DFT results

formula; space group; theory; result
MgAl2Te2Se2; P1; r²SCAN and r²SCAN+rVV10; highest polar LO phonon frequency 379 cm-1
La2CuInS5; Cmc2_1; r2SCAN meta-GGA; "r.m.s. amplitude of vibration of lanthanum parallel to the a axis at 298 K 0.075 angstrom; rms displacement u_rms of La along [010] at T = 298 K 0.086 angstrom; r.m.s. amplitude of thermal vibration of La along the c-axis at T = 298 K 0.095 angstrom; r.m.s. amplitude of vibration of copper parallel to the a axis at 298 K 0.113 angstrom; rms displacement u_rms of Cu along [010] at T = 298 K 0.126 angstrom; r.m.s. amplitude of thermal vibration of Cu along the c-axis at T = 298 K 0.109 angstrom"
La2Rh2In; P4/mbm; r2SCAN meta-GGA; "Drude plasma frequency 2.8 eV; root mean square electron velocity on the Fermi surface 0.35 ×10⁶ m/s; logarithmic average phonon frequency ω_log 7.7 meV; λ-weighted rms phonon frequency √⟨ω²⟩ 8.9 meV; λ⟨ω²⟩ 76 meV²; phonon energy at which the cumulative electron-phonon coupling λ(ω) reaches half its total 7.5 meV"
ScTaO4; Pnc2; r2SCAN meta-GGA; "scandium phonon band centre 276 cm-1; tantalum phonon band centre 177 cm-1; oxygen phonon band centre 456 cm-1"